thermal-mode ALD Ir on Ir(111) (precursor: Ir(2,4-pentanedionate)(CO)2, co-reactant: (CH3)2NNH2) (doses: 10 Pa for 2 s then 100 Pa for 10 s, with 5 s purges, acac: acetylacetonate) was studied in a mean-field microkinetic model on RPBE//rev-vdW-DF2 (worse than guessing on published processes) (remark: this model missed its lab check; the model has no sink for the precursor's carbon, so any that stays limits growth; self-limited growth), where its net Ir growth per cycle (400 °C) equals 0.30 atoms/nm².
Chromium replacing indium (CrIn) in bixbyite indium oxide [#206] (6-coordinate In site, mean In–O bond length 2.19 Å, spin-only moments 2 μB (charge +1) and 3 μB (charge 0), charge 0 in a higher-lying local minimum) was studied in DD-r²SCAN (remark: such values missed their lab check), where its vertical emission energy if radiative (electron capture at charge +1) equals 0.65 eV and its vertical photoionization energy (electron release from charge 0) equals 2.88 eV.
Within r²SCAN, vacant O site near the boundary between Al2O3 and GaN(0001) (GaN(000-1)/a-Al2O3, N face, interface 2, 2.9 Å into a-Al2O3, site coordinated by 3 Al, Fermi energy at the GaN valence-band edge, vs. O2 molecules) (remark: one site in one model; includes a wider rearrangement of the stack; a lower structure may be missing; not checked against measurements) is found to have a formation energy (charge +2) of 3.87 eV.
Within transition-state theory on HSE06-D3(BJ)//r²SCAN+rVV10 with a ωB97M-V cluster correction, the reaction SiH4(g) → SiH3* + H* (dissociative adsorption) at the two atoms of one dimer (bare Si and bare Si) on otherwise hydrogen-covered silicon (001)-(2×1) surface (periodic surface cell, 2.36 nm²) (remark: r2SCAN+rVV10 missed its lab check on barriers) is found to have a log10 of the rate of crossing the barrier in s⁻¹ (from the gas at 1 Torr, per free site, 400 °C) of 2.6, a log10 of the rate of crossing the barrier in s⁻¹ (from the gas at 1 Torr, per free site, 600 °C) of 2.7, a log10 of the rate of crossing the barrier in s⁻¹ (from the gas at 1 Torr, per free site, 800 °C) of 2.8, a log10 of the rate of crossing the barrier in s⁻¹ (from the gas at 1 Torr, per free site, 1000 °C) of 2.9, a log10 of the rate constant of crossing the barrier in s⁻¹ (from the adsorbed state, 400 °C) of 9.5 and a log10 of the rate constant of crossing the barrier in s⁻¹ (from the adsorbed state, 600 °C) of 10.1.
An F atom (bonded to C of the surface) of reacted ClF3 (split into ClF (with no bond to the surface), CH3F (with CH3 from the slab, with no bond to the surface) and F (on Si)) on (101) face of alpha-cristobalite (SiO2) bearing 4.9 silicon-bonded CH3 groups per square nanometer (at a coverage of 0.61/nm²) was studied in PBEsol ΔSCF on r²SCAN+rVV10 geometries (remark: its lab check passed, but had no case like this; other products may be lower), where its core-level F 1s binding energy (from the vacuum level of the adsorbate-free surface, calibrated to one measured line) equals 691.49 eV.
Within binary-encounter-Bethe (BEB) theory on Hartree-Fock orbitals with an ωB97M-V threshold, gaseous Zr(OtBu) (name: (tert-butoxo)zirconium) (remark: not checked against measurements; Hartree-Fock's electronic state may differ from DFT's) is found to have a peak total electron-impact ionization cross section of 17.5 Å² and an electron energy at the peak of the ionization cross section of 68 eV.
A vacancy of Ge next to interstitial F in zinc-blende SiGe [F-43m] (an ordered alloy, charge -1, spin 1, about Cs symmetry, nucleus: Si with 4 Ge at 2.40 Å, 6.09 Å from the atom with the most spin, mean of 2 alike) was studied in r²SCAN on HSE06 geometries, where its net spin on the atom (in its Voronoi cell) equals 0.015 electrons.
Selenium replacing oxygen (SeO) in o-hafnium oxide [#29] (at the 4a Wyckoff position with 3 Hf + 1 O neighbours, average distance 2.21 Å) was studied in HSE (remark: this charge state isn't settled), where its distance from the Se atom to its nearest neighbour, O (charge +4) equals 1.77 Å, its displacement of the Se atom from the lattice site (charge +4) equals 1.29 Å, its distance from the Se atom to its nearest neighbour, O (charge +2) equals 1.86 Å, its displacement of the Se atom from the lattice site (charge +2) equals 0.17 Å, its distance from the Se atom to its nearest neighbour, Hf (charge 0) equals 2.39 Å and its displacement of the Se atom from the lattice site (charge 0) equals 0.46 Å.
An F atom (bonded to C, and to Al of the surface) of intact adsorbed octafluorocyclobutane on Al2O3(0001) (α phase, clean surface) (at a coverage of 0.73/nm²) was studied in r²SCAN ΔSCF on r²SCAN+rVV10 geometries (remark: not checked against measurements), where its initial-state part of the F 1s shift (relative to F bonded to C in gaseous C4F8) equals 1.57 eV.
Within LAK with a full core hole on r²SCAN geometries, an O atom (neighbours Zn at 2.05 Å (which has 4 O), In at 2.15 Å (6 O), In at 2.21 Å (5 O), In at 2.27 Å (6 O); 2.4 Å from the defect) at an O vacancy (charge +2; the missing O was bonded to 4 In; nearest metals In at 2.2 Å, In at 2.4 Å, In at 2.4 Å, In at 2.4 Å and Zn at 3.6 Å) in amorphous In-Ga-Zn-O (In:Ga:Zn = 5:1:3) (remark: such values missed their lab check; a learned potential made the glass) is found to have a shift of the onset of the O K-edge absorption (relative to the same atom without the defect) of 0.13 eV and a shift of the centroid of the O K-edge absorption (relative to the same atom without the defect) of -0.36 eV.
One impact of a neutral 50 eV Ar atom on initially bare Cu(111), after adding 9.1 Cl per nm² (incident along the normal, aimed at a point 0.1 Å from the middle of the widest gap between the top atoms, on a line that passes 0.09 Å from Cu 0.5 Å below the top and 1.39 Å from Cu 2.5 Å below the top, slab at 0 K) was studied in r²SCAN molecular dynamics (remark: the pseudopotentials make the closest collision's repulsion too high; one trajectory, not a mean), where its greatest depth of the Ar (below the host's highest atom, negative above it) equals -0.56 Å, its closest approach of the projectile to any Cl atom equals 2.91 Å, its closest approach of the projectile to any Cu atom equals 1.22 Å, its greatest recoil energy of any of the slab's Cu atoms equals 40.07 eV and its greatest recoil energy of any of the slab's Cl atoms equals 0.14 eV.
Within RPBE, pseudomorphic cobalt on tantalum (110) (remark: the same calculation in r2SCAN+rVV10 missed its lab check on wetting) is found to have an energy per atom to add monolayer 1 from the unstrained bulk metal (negative if it wets) of -0.05 eV, an energy per atom to add monolayer 2 from the unstrained bulk metal of 0.48 eV, an energy per atom to add monolayer 3 from the unstrained bulk metal of 0.41 eV, a change in surface energy from the first monolayer, against the bulk metal of -0.11 J/m², a binding energy per atom of the first monolayer against free atoms (positive if bound) of 4.40 eV and an energy per atom to bury the first monolayer under the substrate's top layer of 0.31 eV.
Within r²SCAN+rVV10, GaMe3 adsorbed on Ru(0001), with a quarter layer of O in hcp hollows (2×2) (coverage 0.99 per nm², intact) (remark: at best metastable, as a reacted form is lower in r2SCAN+rVV10) is found to have a net Bader charge on the adsorbate of 0.08 e and a work function change on adsorption of -0.19 eV.
Within LC-ωPBE-D3(BJ)/SMD//B3LYP-D4 with no outer waters, the aqueous conversion of [RuO3(OH)(H2O)]⁻ (trigonal bipyramidal, triplet) to [RuO2(OH)3]⁻ (trigonal bipyramidal, singlet) (balanced with H2O(l)) (remark: not checked against measurements) is found to have a standard Gibbs energy change at 25 °C of 17.9 kJ/mol.
Y,F-codoped polar orthorhombic HfO2 (Pca2₁) with Y on 3.12% of cation sites and F on 1.56% of anion sites (zero external stress, single Hf31YO63F SQS cell, concerted ferroelectric switching via tetragonal geometry) was studied in r²SCAN+rVV10 (remark: this method missed its lab check; real films switch at far lower fields), where its intrinsic coercive field from the path's steepest slope (forward) equals 18.8 MV/cm and its intrinsic coercive field from the path's steepest slope (backward) equals 18.8 MV/cm.
Within ωB97M-V//ωB97X-D3(BJ), the gas-phase dissociative ionization e⁻ + GaMe(OH2) → Ga(OH2)⁺ + CH3 + 2 e⁻ (remark: not checked against measurements) is found to have a thermochemical threshold energy at 0 K of 7.75 eV.